crystal	space group	system	theory	remark	result
Mn2O14P4Sr	P-1	-	r²SCAN+U	-	hull distance 0.0 meV/atom; ρ 3.52 g/cc
Ag2F6Ti	P-31m	electrons in the conduction band	HSE06 with spin–orbit coupling	The electrons are so heavy that they may hop rather than move in bands, which the calculation assumes	highest power factor normalised by the relaxation time at 300 K 16 ×10¹⁰ W/(m K² s); highest power factor normalised by the relaxation time at 600 K 13 ×10¹⁰ W/(m K² s); highest power factor normalised by the relaxation time at 900 K 9.8 ×10¹⁰ W/(m K² s)
rhombohedral Ca3O5Si	R3m	p-type conduction	HSE06 with spin–orbit coupling	-	thermoelectric power at 900 K and a carrier density of 1e+18 cm⁻³ 790 μV K⁻¹; thermoelectric power at 900 K and a carrier density of 1e+19 cm⁻³ 592 μV K⁻¹; thermoelectric power at 900 K and a carrier density of 1e+20 cm⁻³ 394 μV K⁻¹; thermoelectric power at 900 K and a carrier density of 1e+21 cm⁻³ 198 μV K⁻¹
F4Ir	Fdd2	absolute temperature 600 K	r2SCAN meta-GGA	-	lattice thermal conductivity along the a axis within a single 100 nm grain 1.9 W m⁻¹ K⁻¹; b-axis lattice thermal conductivity of a single 100 nm grain 2.2 W m⁻¹ K⁻¹; lattice thermal conductivity κL of an individual 100 nm crystallite along the c axis 0.94 W m⁻¹ K⁻¹
K2S6Sc2Sn	C2/m	-	r²SCAN+rVV10	-	K a-axis RMS displacement at 298 K 0.144 Å; b-axis RMS displacement of K at 298 K 0.145 Å; rms vibrational amplitude of potassium in the c direction at 298 K 0.116 Å; Sc a-axis RMS displacement at 298 K 0.088 Å; b-axis RMS displacement of Sc at 298 K 0.090 Å; rms vibrational amplitude of scandium in the c direction at 298 K 0.113 Å
BaCu2HfS4	I222	-	r2SCAN meta-GGA	-	high-frequency dielectric constant 5.89; ionic permittivity 7.08; index of refraction (n) 2.43; birefringence δ 0.131; sub-gap reflectivity R 0.173; αe 28.5 Å³ per formula unit
S3Sc2	P-1	p-type conduction	HSE06 with spin–orbit coupling	-	highest power factor normalised by the relaxation time at 300 K 6.3 ×10¹⁰ W/(m K² s); highest power factor normalised by the relaxation time at 600 K 18 ×10¹⁰ W/(m K² s); highest power factor normalised by the relaxation time at 900 K 33 ×10¹⁰ W/(m K² s)
NdRhSi3	I4mm	-	r2SCAN meta-GGA	-	resistivity temperature coefficient α at 300 K 0.38 % per K; 77 K resistivity 3.8 μΩ-cm; resistivity of a 8 nm nanowire along the most favorable of the three axes at 300 K 45 μΩ-cm; current-weighted MFP at 300 K 6.5 nm; Drude relaxation time at 300 K 8.7 fs; electronic part of the thermal conductivity at 300 K derived from the electrical resistivity via the W–F law 25 W m⁻¹ K⁻¹